First-principles data

Crystal, Symmetry, Theory, Total magnetic moment per atom [μB per atom]
La2ZnZr, "P4mm, tetragonal", r2SCAN, 0.0
BiO6PuRb2, "Fm-3m, cubic", r2SCAN+U, 0.0
Ag3O4, P21/c, r2SCAN, 0.1
PtSi2U2, "C2/m, monoclinic", r2SCAN, 0.0
AgCl6Zr, "C2/m, monoclinic", r2SCAN+rVV10, 0.0
Cu3(PO4)2 (copper(II) phosphate), "P-1, triclinic", r2SCAN, 0.0
CaFeZnP, P4/nmm, r2SCAN, 0.0
Sr2PuBr6, C2/m, r2SCAN+rVV10, 0.7
Mo2NbO6, "P42nm, tetragonal", r2SCAN+U, 0.0
Mn6ScSi6, "P6/mmm, hexagonal", r2SCAN, 0.0
Rb2LiUS4, P2/m, r2SCAN+rVV10, 0.0
Cu2F8LiNa, "I422, tetragonal", r2SCAN, 0.0